{"formula": "CoIr3", "sg": "Pm-3m, cubic", "case": "+2.4% biaxial strain parallel to (001)", "xc": "DFT (r2SCAN)", "density [g/cm³]": 19.21, "mean distance to the nearest neighbour [Å]": 2.669, "shortest distance from Ir to its first shell of neighbours [Å]": 2.669, "longest distance from Ir to its first shell of neighbours [Å]": 2.728, "strain normal to the (001) plane [%]": -2.030}
{"formula": "ordered Sr0.5Ca0.5WO4", "sg": "I-4, tetragonal", "xc": "hybrid DFT (HSE06)", "density [g/cm³]": 6.130, "mean distance to the nearest neighbour [Å]": 1.910, "lattice constant a [Å]": 5.370, "lattice constant c [Å]": 11.71, "mean distance from the Ca site to its 8 nearest neighbours [Å]": 2.519}